Computed values

| Crystal | Case | Functional | Remark | Result |
|---|---|---|---|---|
| amorphous ZrSiO4 | one triplet O2 molecule | transition-state theory on r2SCAN on r2SCAN+rVV10 geometries | not checked against measurements; a learned potential made the glass; the search can miss sites where the gas takes an electron or reacts; uncertain by an order of magnitude or more; a real film may be far more permeable; in some cells a lower path may be missing | base-10 logarithm of the dilute-gas permeability P in mol/(m s Pa) at 25 °C, median across 5 cells -55.6; base-10 logarithm of the dilute-gas permeability P in mol/(m s Pa) at 200 °C, median across 5 cells -40.8; base-10 logarithm of the dilute-gas permeability P in mol/(m s Pa) at 400 °C, median across 5 cells -33.2; base-10 logarithm of the dilute-gas permeability P in mol/(m s Pa) at 900 °C, median across 5 cells -25.5 |
| amorphous Na2Si2O5 | one He atom | transition-state theory on PBE0-D3(BJ) on r2SCAN+rVV10 geometries | not checked against measurements; a learned potential made the glass; uncertain by an order of magnitude or more; a real film may be far more permeable; in some cells the top is approximate, as no saddle converged | base-10 logarithm of the dilute-gas permeability P in mol/(m s Pa) at 25 °C, median across 5 cells -22.8; base-10 logarithm of the dilute-gas permeability P in mol/(m s Pa) at 200 °C, median across 5 cells -19.1; base-10 logarithm of the dilute-gas permeability P in mol/(m s Pa) at 400 °C, median across 5 cells -17.1 |
| amorphous phase of TiSi$_2$O$_6$ | one NH3 molecule | transition-state theory on rev-vdW-DF2 on r2SCAN+rVV10 geometries | not checked against measurements; a learned potential made the glass; uncertain by an order of magnitude or more; a real film may be far more permeable; in some cells one of the path's saddles is unconfirmed, so the barrier may be too low, or a lower path may be missing, or counted from a lower form of the glass | base-10 logarithm of the dilute-gas permeability P in mol/(m s Pa) at 200 °C, median across 5 cells -21.5; base-10 logarithm of the dilute-gas permeability P in mol/(m s Pa) at 400 °C, median across 5 cells -19.6; base-10 logarithm of the dilute-gas permeability P in mol/(m s Pa) at 900 °C, median across 5 cells -17.9 |
| amorphous phase of GeS$_2$ | one H2O molecule, at one cell's bottleneck, in a ring of 9 Ge and 9 S atoms, centred 2.72 Å from the nearest atom of the undisturbed glass, closest contact H to S 2.31 Å | transition-state theory on r2SCAN+rVV10 | not checked against measurements; a learned potential made the glass; may hold only below about 10^3 Pa; a lower path may be missing; uncertain by an order of magnitude or more; a real film may be far more permeable | base-10 logarithm of the gas permeability of that cell in mol/(m·s·Pa) at 25 °C in the dilute limit -12.7 |